{"compound": "monoclinic Al12CoNi2", "space_group": "No. 12", "method": "PBEsol", "mean distance from Co to its 8 nearest neighbours [Å]": 2.480, "mean distance from Ni to its 8 nearest neighbours [Å]": 2.476}
{"compound": "orthorhombic Fe4Co5Al3", "space_group": "No. 44", "method": "PBEsol", "mean distance from Co to its 8 nearest neighbours [Å]": 2.434}
{"compound": "monoclinic CoNi3Ag2Sb8", "space_group": "No. 8", "method": "PBEsol", "mean distance from Co to its 8 nearest neighbours [Å]": 2.704, "mean distance from Ni to its 8 nearest neighbours [Å]": 2.724}
{"compound": "triclinic Mn2Fe7Co", "space_group": "No. 1", "method": "PBEsol", "mean distance from Co to its 8 nearest neighbours [Å]": 2.415}
{"compound": "Pt2Co5Al7", "space_group": "P2/m", "method": "r2SCAN", "mean distance from Co to its 8 nearest neighbours [Å]": 2.480}
{"compound": "Fe5Co4Si3", "space_group": "Imm2", "method": "PBEsol", "mean distance from Co to its 8 nearest neighbours [Å]": 2.402}
{"compound": "orthorhombic Ni2Co5CuAl8", "space_group": "No. 38", "method": "r2SCAN", "mean distance from Co to its 8 nearest neighbours [Å]": 2.467}
{"compound": "orthorhombic RuCoNiCu2Al5", "space_group": "No. 38", "method": "r2SCAN", "mean distance from Co to its 8 nearest neighbours [Å]": 2.507}